Simulation summary

formula  symmetry  functional  mean distance from Bi to its 4 nearest neighbours [Å]
Na2Ag4NbBiTe8  Amm2, No. 38  DFT (PBEsol)  2.863